DFT results

PET-OMat-S (machine-learned potential) run on GeSi7 [P-43m] finished: atomic volume = 20.8 Å³ per atom
PBEsol run on CuPt-ordered In2PAs finished: atomic volume = 26.6 Å³ per atom
LDA run on tetragonal LaAsO4 [I41/amd, No. 141], at 4 GPa finished: atomic volume = 14.1 Å³ per atom
PBEsol run on CdCePd [P-62m] finished: atomic volume = 21.8 Å³ per atom